Q: What does PBEsol on HSE06 geometries give for a complex of a substitutional C impurity at the O site and a substitutional La impurity at the Hf site in monoclinic HfO2 (space group P2_1/c) (charge +2, spin 1/2, on the O site with 3 Hf at a mean 2.08 Å, about C1 symmetry, nucleus: Hf with 7 O at 2.04 to 2.26 Å and 1 C at 2.47 Å, 2.47 Å from the atom with the most spin) (remark: the isotropic part lacks core polarization)?
A: The Hf-177 isotropic HFCC is -2.76 MHz and the ¹⁷⁷Hf anisotropic hyperfine parameter b (A∥ = a + 2b) is 1.90 MHz.

Q: What does DD-PBE0 on HSE06 geometries give for a complex of a substitutional Sr impurity at the Hf site and a substitutional Sr impurity at the Hf site in HfZrO4 (space group Pc) (polar orthorhombic phase, Hf and Zr in alternate (001) planes, charge -1, spin 1/2, about C1 symmetry, nucleus: Hf with 7 O at 2.04 to 2.28 Å, 3.11 Å from the atom with the most spin) (remark: this charge is never the stable one; the isotropic part lacks core polarization)?
A: The Hf-177 isotropic HFCC is -5.12 MHz and the ¹⁷⁷Hf anisotropic hyperfine parameter b (A∥ = a + 2b) is -0.25 MHz.